Calculated properties

phase III KNO3; r2SCAN+rVV10; bulk modulus: 21 GPa
thallium tin fluoride (TlSnF3) [P1, #1]; r2SCAN+rVV10; bulk modulus: 21 GPa